Computed values

β-CsSiH3; r2SCAN meta-GGA; mean distance from the Cs site to its 9 nearest neighbours 3.182 Å